According to r²SCAN, a (10-10)-oriented slab of In3Cu2RhMg3 (thickness: approx. 13 Å, indexing: ordered cell, substitution: Cd for outermost In) has an electron work function of 4.0 eV.